At the r²SCAN with a full core hole level, an O atom (neighbours Ga at 1.81 Å (which has 4 O), Zn at 2.11 Å (4 O), In at 2.24 Å (4 O), In at 2.49 Å (5 O); 2.14 Å from the defect) at an O vacancy (charge +2; the missing O was bonded to 2 In and 1 Ga; nearest metals In at 2.2 Å, Ga at 2.3 Å, In at 2.4 Å, In at 3.3 Å and Ga at 3.6 Å) in InGaZnO₄ in a low-density amorphous state at 5.53 g/cm³ (1 eV broadening, energies calibrated against the measured ZnO peak) (remark: not checked against measurements; a learned potential made the glass) shows a peak cross-section of the O K-edge absorption (1st of 5 peaks) of 1.11 Mb, a peak cross-section of the O K-edge absorption (2nd of 5 peaks) of 1.06 Mb, a peak cross-section of the O K-edge absorption (3rd of 5 peaks) of 0.68 Mb, a peak cross-section of the O K-edge absorption (4th of 5 peaks) of 0.40 Mb and a peak cross-section of the O K-edge absorption (5th of 5 peaks) of 0.43 Mb.
According to PBEsol on HSE06 geometries, the La_Hf–W_Hf center in monoclinic HfO₂ in P2₁/c, monoclinic (charge 0, spin 1/2, about C1 symmetry, nucleus: La with 7 O at 2.25 to 2.44 Å, part of the defect, 3.36 Å from the atom with the most spin) (remark: hardly checked against measurements for such a metal; the isotropic part lacks core polarization) has an isotropic ¹³⁹La hyperfine coupling a of 15.8 MHz and an axial ¹³⁹La hyperfine coupling b (A∥ = a + 2b) of 1.74 MHz.
According to harmonic transition-state theory on RPBE//rev-vdW-DF2, the reaction Si2Cl6* → SiCl2SiCl3* + Cl* on Si-terminated C54-TiSi2(111) precovered with 3.3 (Cp) per nm² (supercell area of 1.82 nm²) (remark: the barrier may be too high, as the path starts above the reactants' lowest state; the barrier may be too low, as DFT didn't follow the whole path; may be too fast, as any rise to the separated fragments isn't counted) has a log10 of the reaction probability per collision from the gas (300 °C, if the layer doesn't block it) of -26.8.
According to r²SCAN-D4/SMD//B3LYP-D4, the aqueous cleavage of the Si-N bond of Si(NH2)2(OH)-N(SiH3)2 (a cluster model of silicon nitride) by H3PO4 with H3O⁺ (3 further explicit waters, etchant at 1 mol/L, its parts already together, associative path) (remark: this method missed its lab check; probably overstates the barrier, as another protonated group would leave first; ωB97M-V's Si-N barriers are far below those from measured etch rates) has a Gibbs energy barrier at 25 °C (largest rise from the reactants or any minimum reached first) of 35.3 kJ/mol and a log10 of the Eyring rate per bond in s⁻¹ (25 °C, 1 mol/L of preassociated etchant) of 6.6.